DFT results

Task: estimate the HISS result for an O vacancy next to 2 substitutional N on 2 neighboring O sites, near the interface of amorphous Al₂O₃ on amorphous InGaZnO₄ (0.2 angstroms inside the InGaZnO₄ (amorphous) from interface 1) (remark: one site in one model; involves a charge at which two N have bonded as N2 or its anion; the defect moves or rebonds away from this site; includes a wider rearrangement of the stack; an unsure charge correction; its depth differs with its charge; the same calculation in HSE06 missed its lab check).
Answer: (+6/+5) charge transition level above the VBM of amorphous InGaZnO₄ 2.19 eV, (+5/+4) charge transition level above the VBM of amorphous InGaZnO₄ 2.45 eV and (+4/+3) charge transition level above the VBM of amorphous InGaZnO₄ 2.62 eV

Q: What does HSE06 hybrid DFT give for V_O with added N near the a-SiO₂/a-InGaZnO₄ interface (model 2) (0.5 angstroms inside the SiO₂ (amorphous) from interface 2) (remark: one site in one model; the passivant doesn't stay bonded at the defect; includes a wider rearrangement of the stack; an unsure charge correction; this method missed its lab check)?
A: The (+5/+4) charge transition level above the VBM of amorphous InGaZnO₄ is 0.55 eV.

Task: estimate the r2SCAN meta-GGA result for V_O–2F complex near the interface of a-HfO₂ on a-InGaZnO₄ (2.0 angstroms inside the InGaZnO₄ (amorphous) from interface 2) (remark: one site in one model; the glass itself may hold the carrier; the defect moves or rebonds away from this site; involves a charge at which the stack's own anions bond to each other; the same calculation in HSE06 missed its lab check).
Answer: (+2/0) charge transition level above the VBM of amorphous InGaZnO₄ 0.86 eV